compound  space group  case  method  remark  result
3C-silicon carbide  No. 216  interstitial Co atom (Co_i), charge +1, 2 unpaired electrons, no free-carrier scattering, 1e20 defects/cm³  HSE06 (partly with r2SCAN force constants) + T-matrix and Boltzmann transport  the same calculation in r2SCAN missed its lab check on dopants that give free carriers; the defect's scattering is probably a little low; leaves out scattering by the defect's spin or reorientation; may not be converged in the phonon mesh; from a small supercell, whose images affect the defect strongly  LTC at 300 K with the defect modelled as massless and altering only the interatomic force constants 303 W m⁻¹ K⁻¹
α-gallium(III) oxide  No. 167  substitutional Zn on the Ga site (ZnGa), charge +1, 2 unpaired electrons, no free-carrier scattering, averaged over directions  r2SCAN + T-matrix and Boltzmann transport  this method missed its lab check on dopants that give free carriers; the defect's scattering is probably a little low; leaves out scattering by the defect's spin or reorientation; the change in the bonds probably reaches beyond the atoms calculated; sensitive to a small gap between the defect's levels  lattice thermal conductivity (LTC) with 1 × 10^17 defects/cm^3 at T = 300 K 16.3 W m⁻¹ K⁻¹; κph (T = 300 K, n_def = 1 × 10¹⁸ cm⁻³) 16.3 W m⁻¹ K⁻¹; kL (300 K, defect conc. 1e19 cm⁻³) 16.2 W m⁻¹ K⁻¹; lattice thermal conductivity (LTC) with 1 × 10^20 defects/cm^3 at T = 300 K 15.2 W m⁻¹ K⁻¹; kL (300 K, defect conc. 1e21 cm⁻³) 10.8 W m⁻¹ K⁻¹
wurtzite zinc oxide  -  substitutional Pt on the Zn site (PtZn), charge -1, 1 unpaired electron, Pt relaxed off the site, no free-carrier scattering, averaged over directions  HSE06 (partly with r2SCAN force constants) + T-matrix and Boltzmann transport  the same calculation in r2SCAN missed its lab check on dopants that give free carriers; the defect's scattering is probably a little low; leaves out scattering by the defect's spin or reorientation  lattice thermal conductivity (LTC) with 1 × 10^17 defects/cm^3 at T = 300 K 54.0 W m⁻¹ K⁻¹; κph (T = 300 K, n_def = 1 × 10¹⁸ cm⁻³) 52.6 W m⁻¹ K⁻¹; kL (300 K, defect conc. 1e19 cm⁻³) 43.8 W m⁻¹ K⁻¹; lattice thermal conductivity (LTC) with 1 × 10^20 defects/cm^3 at T = 300 K 23.4 W m⁻¹ K⁻¹; kL (300 K, defect conc. 1e21 cm⁻³) 7.88 W m⁻¹ K⁻¹
zinc blende aluminum phosphide  No. 216  interstitial Zn atom (Zn_i), charge +2, no free-carrier scattering  r2SCAN + T-matrix and Boltzmann transport  this method missed its lab check on dopants that give free carriers; the defect's scattering is probably a little low  lattice thermal conductivity (LTC) with 1 × 10^17 defects/cm^3 at T = 300 K 105 W m⁻¹ K⁻¹; κph (T = 300 K, n_def = 1 × 10¹⁸ cm⁻³) 103 W m⁻¹ K⁻¹; kL (300 K, defect conc. 1e19 cm⁻³) 86.0 W m⁻¹ K⁻¹; lattice thermal conductivity (LTC) with 1 × 10^20 defects/cm^3 at T = 300 K 43.9 W m⁻¹ K⁻¹; kL (300 K, defect conc. 1e21 cm⁻³) 16.1 W m⁻¹ K⁻¹
beta-silicon nitride  -  interstitial Na atom (Na_i), charge +1, no free-carrier scattering, 1e20 defects/cm³, averaged over directions  r2SCAN + T-matrix and Boltzmann transport  this method missed its lab check on dopants that give free carriers; the defect's scattering is probably a little low; this method makes the pure crystal's conductivity far too high; rough, as an atom is too loosely held to be harmonic  LTC at 300 K with the defect modelled as massless and altering only the interatomic force constants 146 W m⁻¹ K⁻¹
zinc blende ZnSe  -  substitutional Sb on the Se site (SbSe), charge -1, no free-carrier scattering  PBEsol (partly with r2SCAN force constants) + T-matrix and Boltzmann transport  the same calculation in r2SCAN missed its lab check on dopants that give free carriers; the defect's scattering is probably a little low; the change in the bonds probably reaches beyond the atoms calculated  lattice thermal conductivity (LTC) with 1 × 10^17 defects/cm^3 at T = 300 K 18.2 W m⁻¹ K⁻¹; κph (T = 300 K, n_def = 1 × 10¹⁸ cm⁻³) 18.1 W m⁻¹ K⁻¹; kL (300 K, defect conc. 1e19 cm⁻³) 17.8 W m⁻¹ K⁻¹; lattice thermal conductivity (LTC) with 1 × 10^20 defects/cm^3 at T = 300 K 15.6 W m⁻¹ K⁻¹; kL (300 K, defect conc. 1e21 cm⁻³) 9.66 W m⁻¹ K⁻¹
zinc blende gallium arsenide  No. 216  substitutional Ti on the Ga site (TiGa), charge -1, 2 unpaired electrons, no free-carrier scattering, 1e20 defects/cm³  PBEsol (partly with r2SCAN force constants) + T-matrix and Boltzmann transport  the same calculation in r2SCAN missed its lab check on dopants that give free carriers; the defect's scattering is probably a little low; leaves out scattering by the defect's spin or reorientation; from a small supercell, whose images affect the defect strongly; the force constants are rough; sensitive to a small gap between the defect's levels  lattice thermal conductivity κL at 300 K for a boundary mean free path of 20 nm 5.06 W m⁻¹ K⁻¹; lattice thermal conductivity κL at 300 K for a boundary mean free path of 100 nm 9.49 W m⁻¹ K⁻¹; lattice thermal conductivity κL at 300 K for a boundary mean free path of 1000 nm 15.7 W m⁻¹ K⁻¹
AlSb  F-43m  vacancy on Sb's site, charge +1, no free-carrier scattering  r2SCAN + T-matrix and Boltzmann transport  this method missed its lab check on dopants that give free carriers; the defect's scattering is probably a little low; rough, as it's largely extrapolated to long waves; a lower structure may have been missed; this charge state may not be the stable one  kL (300 K, defect conc. 1e21 cm⁻³) 4.36 W m⁻¹ K⁻¹
ZnTe  F-43m  Sb on Zn's site, charge +1, no free-carrier scattering, 1e20 defects/cm³  HSE06 (partly with r2SCAN force constants) + T-matrix and Boltzmann transport  the same calculation in r2SCAN missed its lab check on dopants that give free carriers; from a small supercell, whose images affect the defect strongly  phonon thermal conductivity at 300 K with the defect's mass mismatch but unchanged force constants 16.1 W m⁻¹ K⁻¹
wurtzite aluminum nitride  -  substitutional Ru on the Al site (RuAl), charge -2, 3 unpaired electrons, no free-carrier scattering, 1e20 defects/cm³, averaged over directions  PBEsol (partly with r2SCAN force constants) + T-matrix and Boltzmann transport  the same calculation in r2SCAN missed its lab check on dopants that give free carriers; the defect's scattering is probably a little low; leaves out scattering by the defect's spin or reorientation  lattice thermal conductivity at 300 K with defect scattering from force-constant changes only 134 W m⁻¹ K⁻¹
bixbyite indium(III) oxide  No. 206  substitutional B on the In site (BIn), C2-symmetric In site, charge +3, 1 unpaired electron, B relaxed off the site, no free-carrier scattering, 1e20 defects/cm³  r2SCAN + T-matrix and Boltzmann transport  this method missed its lab check on dopants that give free carriers; leaves out scattering by the defect's spin or reorientation  phonon thermal conductivity at 300 K with the defect's mass mismatch but unchanged force constants 12.8 W m⁻¹ K⁻¹
carbon (C)  No. 227  substitutional Co atom (CoC), charge -2, 3 unpaired electrons, no free-carrier scattering, 1e20 defects/cm³  HSE06 (partly with r2SCAN force constants) + T-matrix and Boltzmann transport  the same calculation in r2SCAN missed its lab check on dopants that give free carriers; leaves out scattering by the defect's spin or reorientation; from a small supercell, whose images affect the defect strongly  lattice thermal conductivity κL at 300 K for a boundary mean free path of 20 nm 62.7 W m⁻¹ K⁻¹; lattice thermal conductivity κL at 300 K for a boundary mean free path of 100 nm 166 W m⁻¹ K⁻¹; lattice thermal conductivity κL at 300 K for a boundary mean free path of 1000 nm 314 W m⁻¹ K⁻¹